Q: What does r²SCAN give for monoclinic Bi4RuMn (space group P2/m, monoclinic)?
A: The mean distance from Bi to its 4 nearest neighbours is 2.880 Å.

Q: What does r²SCAN give for monoclinic ordered Mo0.5W0.5Pt2Si3 (space group Pm, monoclinic)?
A: The volume is 14.7 Å³/atom.

Q: What does HSE06 give for a neutral missing Pt atom (site 5 of 5) in tetragonal PdPt14Ru (space group P4/mmm, tetragonal) (cell size N_atoms = 32)?
A: The density of states within about 0.4 eV of the Fermi level is 1.002 states/eV per atom.

Q: What does r²SCAN+SOC give for a (100) slab of tetragonal Nb7Ti (space group I4/mmm, tetragonal) (film 11.5 angstroms in thickness)?
A: The work function is 4.58 eV.

Task: estimate the r²SCAN+rVV10 result for neutral O in an interstitial position in orthorhombic Al6AgNiTi4 (space group Imm2, orthorhombic) (24-atom supercell, referenced to the pure elements) (remark: doubtful: it includes the strain energy of another functional's geometry).
Answer: formation energy -3.00 eV

Q: What does HISS+SOC give for a (100) slab of orthorhombic BiLuO3 (space group Pnma, orthorhombic) (film 9.1 angstroms in thickness)?
A: The ionization energy is 6.46 eV.

Task: estimate the LDA result for a nanosheet of monoclinic MnTe2S6 (space group C2/m, monoclinic) (1 layer thick).
Answer: ionization energy 5.83 eV

Q: What does PBEsol give for a Ga-on-Al substitution (site 2 of 3) in trigonal ordered In0.5Al1.5NP (space group P3m1, trigonal) (substitution level 1/12)?
A: The density of states within about 0.4 eV of the Fermi level is 0.111 states/eV per atom.